First-principles data

We ran DFT-LDA on In$_{6}$SbP$_{3}$As$_{2}$ (space group P3m1, trigonal) (remark: doubtful: the cell and its end members may not have kept one structure) and found that its alloy formation enthalpy from the P3m1 parent compounds In$_{3}$P$_{2}$As and In$_{3}$Sb$_{2}$As is 17.45 meV atom⁻¹.